DFT results

compound & space group & case & theory & remark & result & experimental value \\
\hline
CdHgTe₂ (11-20) surface & No. 156 & 4.6 Å thick film & HSE06 & - & conduction band minimum below the vacuum level 3.3 eV & - \\
CdZn₅Se₅Te & No. 8 & neutral Te-on-Zn antisite (site 2 of 5), pure-element reservoirs, 36-atom supercell & LDA & doubtful: it includes the strain energy of another functional's geometry & ΔEf 2.8 eV & - \\
In (indium) & - & thin film exposing the (0001) face, ~14 Å thick, outermost In replaced by Sn & LDA & - & work function 4.4 eV & - \\
YCu₂ (100) surface & No. 74 & 4.2 Å thick film & PBEsol & - & average nearest-neighbor distance ⟨dNN⟩ 2.547 Å; distance between the top and bottom atomic planes of the slab 2.080 Å; shortest interatomic distance 2.428 Å & - \\
hcp La & P63/mmc & (0001) surface, 9.1 Å film & PBE & - & work function 3.1 eV & La (α, hexagonal, P63/mmc): work function 3.5 eV \\
Cd₂SSe (100) surface & No. 31 & 4.2 Å thick film & PET-MAD-S 1.6 (machine-learned potential) & - & surface energy σ 0.3 J m⁻² & - \\
YRuBi & No. 216 & neutral Bi monovacancy, pure-element reservoirs, 24-atom supercell & TPSS & doubtful: it includes the strain energy of another functional's geometry & ΔEf 3.3 eV & - \\
InGaAsP (11-20) surface & No. 156 & 4.1 Å thick film & PBE0@PBE & - & ionization potential (IP) 6.3 eV & - \\
SrRu₂As₂ (100) surface & No. 139 & 4.2 Å thick film & PBEsol & - & average nearest-neighbor distance ⟨dNN⟩ 2.529 Å; distance between the top and bottom atomic planes of the slab 2.778 Å; shortest interatomic distance 2.361 Å & - \\
Ti₄Ge₃Si₅ & No. 5 & neutral Ti-on-Ge antisite (site 3 of 3), 36 atoms per supercell & r²SCAN & - & near-Fermi-level density of states (DOS, window half-width ≈ 0.4 eV) 0.410 states/eV per atom & - \\
NbAs & I41md & (110) surface, 7.3 Å film & PBEsol & - & surface energy σ 2.2 J m⁻² & - \\
GaS (gallium(II) sulfide) & No. 166 & two-dimensional crystal, 2L & rev-vdW-DF2 & - & energy of cleavage 0.3 J m⁻² & - \\
Cd₂SeTe (11-20) surface & No. 156 & 6.8 Å thick film & MS2 & - & calculated bandgap energy 1.9 eV & - \\
hexagonal Gd2O3 & P-3m1 & (0001) surface, 6.0 Å film & MACE-MPA-0 (machine-learned potential) & - & surface energy σ 0.8 J m⁻² & - \\
TiMoS₂Se₂ & No. 156 & - & PBE+D2 & - & near-Fermi-level density of states (DOS, window half-width ≈ 0.4 eV) 0.272 states/eV per atom & - \\
AlGaNP & P3m1 & - & PBEsol & - & second-order elastic constant C44 48.39 GPa & - \\